[DFT-r2SCAN] zinc-blende GaP, copper hopping between interstitial positions, path: the lowest for long-range travel, charge +1 (remark: not checked against measurements): lowest principal value of the migration dipole tensor, P_saddle − ⟨P_ground⟩ with the ground state averaged over its orientations (positive when it dilates the lattice) = -0.8 eV, middle eigenvalue of ΔP = P_saddle − ⟨P_ground state⟩, with ⟨ ⟩ the average over orientations (positive for lattice expansion) = -0.3 eV, maximum eigenvalue of the elastic dipole difference P_saddle − ⟨P_gs⟩, with ⟨ ⟩ the average over orientations (positive = expansive) = 0.2 eV
[transition-state theory on RPBE//r²SCAN+rVV10] stepped silicon (001)-(2×1) surface, rebonded SB edge structure, all other surface sites capped by H, reaction SiH3Cl(g) → SiH3* + Cl* (dissociative adsorption) at two neighbouring rebonded atoms at a step's foot (bare Si and bare Si), lateral cell area of 4.73 nm² (remark: r2SCAN+rVV10 missed its lab check on barriers): decadic logarithm of the rate per available site in 1/s, from the gas phase over the barrier, at 1 Torr and 400 °C = -1.0, decadic logarithm of the rate per available site in 1/s, from the gas phase over the barrier, at 1 Torr and 600 °C = -0.3, decadic logarithm of the rate per available site in 1/s, from the gas phase over the barrier, at 1 Torr and 800 °C = 0.3, decadic logarithm of the rate per available site in 1/s, from the gas phase over the barrier, at 1 Torr and 1000 °C = 0.7
[transition-state theory on r²SCAN+rVV10] amorphous Si3N4, surface groups: 4.3 NH2/nm² + 4.3 NH/nm², reaction [C6H4N3]* + HfCl4 → Cl* + [C6H4N3]HfCl3 at a full inhibitor layer of benzotriazole (bound by benzotriazole + NH2* → C6H4N3* + NH3; 3.4 per nm²), 1.16 nm² surface unit cell, gas-phase pressure of 10 Pa (remark: not checked against measurements; its edge-sharing tetrahedra may be unusually reactive; one patch of a glass that a learned potential made; the slab has a lower form; with estimated vibrations): Arrhenius activation energy at 250 °C, relative to the adsorbed state = 1.84 eV, lg(A/s⁻¹) for the forward reaction of the adsorbed reactant, T = 250 °C = 10.8, log k (base 10, k in s⁻¹) for the surface reaction from the adsorbed state at 250 °C = -6.9, log10 of the reverse rate constant in s⁻¹ at 250 °C = -1.6, log10 of the reaction probability at 250 °C = -18.1
[rev-vdW-DF2//r²SCAN+rVV10] monolayer MoS2, after replacing 5.7 S per nm² by Cl, reaction S(surface) + HCl(g) + 1/2 H2(g) → Cl(surface) + H2S(g), 1.40 nm² cell (remark: not checked against measurements; a rebuilt layer, which a real surface needn't reach): mean energy change of the reaction on going from zero to this coverage = 1.61 eV, mean reaction energy between 2.9 nm⁻² and this coverage = 1.49 eV
[r²SCAN+rVV10] Hf0.5Zr0.5O2 in the polar orthorhombic (Pca2₁) phase with anion-site N (3.12%) and compensating vacancies on 1.56% of the O sites, 0 GPa, one Hf16Zr16O61N2 quasirandom supercell, spatially uniform +P to −P switching, tetragonal pathway (remark: this method missed its lab check; real films switch at far lower fields): intrinsic coercive field from max. dE/dP along the path, forward switching = 12.9 MV/cm, E_c,int from the path's maximum slope, backward direction = 9.8 MV/cm
[DFT-r2SCAN] AlP (space group F-43m), perfect 60° dislocation, Burgers vector 1/2⟨110⟩, line along ⟨110⟩, glide plane (111), core structure: shuffle set, with a fivefold column, dipole array with cores 18 Å apart (remark: this method missed its lab check; depends a little on where the elastic correction puts the line): core energy relative to the lowest-energy core structure in r2SCAN, average of the Al and P cores = 0.133 eV/Å
[PBEsol ΔSCF on r²SCAN+rVV10 geometries] pristine GaN(10-10), surface Ga atom (bonded to 3 N, and to O of the adsorbate; level with the adsorbate-free surface's top heavy atom) beside intact adsorbed acetic acid, 1.01 nm⁻² coverage (remark: its lab check passed, but had no case like this; its calibration, in a metal, may not carry over; at best metastable, as a reacted form is lower): Ga 2p3/2 XPS binding energy referred to the vacuum level of the surface before adsorption and calibrated to a single measured peak = 1121.79 eV
[B2GP-PLYP-D3(BJ)//ωB97X-D3(BJ)] the gas-phase dissociation VOBr2 → VBr2 + O (remark: not checked against measurements): BDE(0 K) = 6.20 eV
[LAK ΔSCF on r²SCAN geometries] a-InGaZnO4 at a low density of 5.53 g/cm³, O atom (neighbours Ga at 1.85 Å (which has 4 O), Ga at 1.89 Å (4 O), Zn at 2.03 Å (4 O); 2.53 Å from the defect) at an O vacancy (charge +2; the missing O was bonded to 1 In, 1 Ga and 1 Zn; nearest metals Zn at 2.4 Å, In at 2.5 Å, Ga at 2.7 Å, Zn at 3.0 Å and In at 3.2 Å) (remark: not checked against measurements; a learned potential made the glass; without the cell's charged background, about 0.2 eV higher per unit of positive charge): ΔBE(O 1s) relative to the O mean in the defect-free film = 1.35 eV
[harmonic transition-state theory on RPBE//rev-vdW-DF2] reaction Ni(acac)* → Ni* + acac* on Al/Ni-terminated NiAl(110) precovered with 6.4 O per nm², 0.94 nm² cell, acac: acetylacetonate (remark: the surface itself rearranges; the saddle has no imaginary mode on a rigid slab; the search may have missed a lower arrangement of the layer): log10 k_fwd (s⁻¹) at 200 °C = -0.6, log10 k_fwd (s⁻¹) at 300 °C = 1.6, log10 k_fwd (s⁻¹) at 400 °C = 3.2
[HSE06 on r²SCAN geometries] 3C-SiC (F-43m) with P on 3.7% of the C sites (1.8×10²¹ cm⁻³), periodic array of neutral dopants, at the undoped r2SCAN lattice, no spin-orbit coupling (remark: not checked against measurements): ΔE_V on doping (host-core aligned) = 0.010 eV, unfolded spectral weight of the valence band maximum = 95 %, phosphorus character of the valence band edge = 7.1 %, doping-induced conduction band edge shift (aligned at the host cores) = -0.196 eV, conduction-band-edge spectral weight after doping = 99 %, P contribution to the conduction band minimum = 3.7 %
[PBE0-D3(BJ)//ωB97X-D3(BJ)] dissociative electron attachment to gas-phase GeCl3Br yielding Br⁻ and GeCl3 (remark: not checked against measurements): 0 K thermochemical threshold energy = -0.11 eV